First-principles data

We ran r²SCAN+rVV10+SOC on a neutral Si self-interstitial in SrRh4Si3 (space group #123) (32-atom simulation cell) and found that its electronic DOS in a window of about ±0.4 eV centered on the Fermi energy is 0.320 states/eV per atom.